r²SCAN+rVV10 predicts that FrPdH in Cmcm has a mean electron effective mass of 0.55 m_e.